DFT results

At the r2SCAN+D3(BJ)-ATM level, Ba2CdIn2O6 in C2/m (remark: without LO-TO splitting) shows a highest zone-center phonon frequency of 668 cm-1.